{"compound": "monocalcium silicate (CaSiO3)", "space_group": "P2_12_12_1, No. 19", "method": "LDA", "calculated band gap [eV]": 4.77}
{"compound": "Ti-Nb-Au compound Ti2NbAu", "space_group": "P4/mmm, No. 123", "system": "with the lattice vectors of Zr2NbAu", "method": "r2SCAN", "density of states within about 0.2 eV of the Fermi level [states/eV per atom]": 1.206, "mean Fermi velocity [10⁵ m/s]": 3.058}
{"compound": "Au2SiS3", "space_group": "Cc, No. 9", "method": "GW (G₀W₀@r2SCAN)", "calculated band gap [eV]": 2.76}
{"compound": "potassium lithium oxide (KLiO)", "space_group": "Cmce, No. 64", "system": "strained +2.25% in shear between [100] and [010]", "method": "r2SCAN", "remark": "without LO-TO splitting", "top optical phonon [cm⁻¹]": 676}
{"compound": "Ga2B2N2SbAs", "space_group": "Cm, No. 8", "method": "r2SCAN+D4", "calculated band gap [eV]": 0.00}
{"compound": "hafnium niobium nitride (HfNbN2)", "space_group": "P-6m2, No. 187", "system": "1:1 superlattice", "method": "r2SCAN", "density [g/cm³]": 11.19, "mean distance to the nearest neighbour [Å]": 2.226, "lattice constant a [Å]": 3.039, "lattice constant c [Å]": 5.555, "mean distance from Nb to its 6 nearest neighbours [Å]": 2.215, "mean distance from Hf to its 6 nearest neighbours [Å]": 2.261}
{"compound": "zirconium nickel copper silicide (ZrNiCuSi2)", "space_group": "I-4m2, No. 119", "method": "PBEsol", "lowest optical phonon at the zone centre (negative if imaginary) [cm⁻¹]": 165.3, "resistivity from phonons at 300 K (in the basal plane) [μΩ cm]": 11.87, "resistivity from phonons at 300 K (along c) [μΩ cm]": 12.42, "electron-phonon coupling constant λ": 0.172, "electrons' mean free path at 300 K [nm]": 14.41}
{"compound": "barium lanthanum ruthenium germanide (BaLaRu2Ge2)", "space_group": "P4mm, No. 99", "method": "PBEsol", "elastic constant C33 [GPa]": 34.67, "elastic constant C44 [GPa]": 15.30, "Drude plasma energy (mean over directions) [eV]": 2.520, "Drude plasma energy (in the basal plane) [eV]": 2.369, "Drude plasma energy (along c) [eV]": 2.797, "resistivity times mean free path, ρλ (mean over directions) [10⁻¹⁶ Ω m²]": 23.04}
{"compound": "Cd5S2Se3", "space_group": "R3m, No. 160", "system": "+0.5% isotropic strain within the (0001) plane", "method": "HSE06", "strain normal to the (0001) plane [%]": -0.415}
{"compound": "La-In compound LaIn3", "space_group": "I4/mmm, No. 139", "method": "r2SCAN+SOC", "density of states within about 0.2 eV of the Fermi level [states/eV per atom]": 0.680, "mean Fermi velocity [10⁵ m/s]": 5.864}
{"compound": "VIr3", "space_group": "Pm-3m", "system": "at 6 GPa", "method": "r2SCAN", "density of states within about 0.2 eV of the Fermi level [states/eV per atom]": 0.471, "mean Fermi velocity [10⁵ m/s]": 5.304}
{"compound": "In2Al2N3P", "space_group": "Pmm2, No. 25", "method": "r2SCAN", "calculated band gap [eV]": 0.35}
{"compound": "Ba-Mg-Au compound BaMg2Au", "space_group": "R3m, No. 160", "method": "PBEsol", "remark": "without LO-TO splitting", "top optical phonon [cm⁻¹]": 275}
{"compound": "Sc3Pd2Ni", "space_group": "P4/mmm", "method": "HSE03", "bulk modulus [GPa]": 115}
{"compound": "Zr2P2O", "space_group": "C2/m, No. 12", "method": "r2SCAN", "volume [Å³ per atom]": 18.9}
{"compound": "tantalum cobalt boride (TaCo2B4)", "space_group": "Immm, No. 71", "method": "PBEsol", "bulk modulus [GPa]": 317}
{"compound": "LaAuZn2Sn", "space_group": "I4mm", "method": "PBEsol", "resistivity at 300 K [μΩ cm]": 32.9}
{"compound": "cadmium zinc selenide (CdZnSe2)", "space_group": "I-42d, No. 122", "method": "r2SCAN+SOC", "volume [Å³ per atom]": 25.6}
{"compound": "CoNb", "space_group": "P4/mmm", "method": "PET-OMat-S (machine-learned potential)", "volume [Å³ per atom]": 14.2}
{"compound": "Cd-Ag-Pt-In compound CdAgPt2In2", "space_group": "P-4m2, No. 115", "method": "optB88-vdW", "density of states within about 0.2 eV of the Fermi level [states/eV per atom]": 0.455}
{"compound": "B4PAs2Sb", "space_group": "Pmm2, No. 25", "system": "+1% isotropic strain within the (100) plane", "method": "r2SCAN", "lowest optical phonon at the zone centre (negative if imaginary) [cm⁻¹]": 125.1, "mean lattice thermal conductivity at 300 K [W/(m K)]": 195.0, "mean lattice thermal conductivity at 300 K with a single isotope of each element [W/(m K)]": 230.3}
{"compound": "cobalt bismuth selenide (CoBiSe)", "space_group": "Pmn2_1, No. 31", "method": "LDA", "density of states within about 0.2 eV of the Fermi level [states/eV per atom]": 0.420}
{"compound": "lanthanum silver selenide (LaAgSe2)", "space_group": "P2/m, No. 10", "method": "PBEsol", "remark": "without LO-TO splitting", "top optical phonon [cm⁻¹]": 180}
{"compound": "Hf3TaO", "space_group": "Pm-3m", "system": "+4.5% uniaxial strain along [110]", "method": "PBEsol", "volume [Å³ per atom]": 17.4}